Task: estimate the transition-state theory on ωB97M-V//r2SCAN+rVV10 result for bis(1-dimethylamino-2-propoxo)nickel adsorbed on a-SiO2 with a surface OH coverage of 4.1 per nm² (1.45 nm² periodic slab model) (remark: not checked against measurements; one patch of a glass that a learned potential made; the slab has a lower form).
Answer: Arrhenius activation energy of molecular desorption (250 °C) 1.90 eV, log10 of the rate constant of molecular desorption in s⁻¹ (150 °C) -3.6, log10 of the rate constant of molecular desorption in s⁻¹ (250 °C) 0.8, log10 of the rate constant of molecular desorption in s⁻¹ (350 °C) 3.7 and log10 of the rate constant of molecular desorption in s⁻¹ (450 °C) 5.8

Q: What does ωB97M-V//r2SCAN+rVV10 give for the reaction C11H19O2* + H2O → Hthd + OH* at a full inhibitor layer of 2,2,6,6-tetramethyl-3,5-heptanedione (enol) (bound by Hthd + OH* → C11H19O2* + H2O; 1.7 per nm²) on a-HfO2 with a surface OH coverage of 6.7 per nm² (1.19 nm² periodic slab model) (remark: r2SCAN+rVV10 missed its lab check on layers' densities and losses; crowded by its periodic images; one patch of a glass that a learned potential made)?
A: The activation barrier (from the adsorbed state) is 1.87 eV and the transition-state energy (relative to the separated reactants) is 0.70 eV.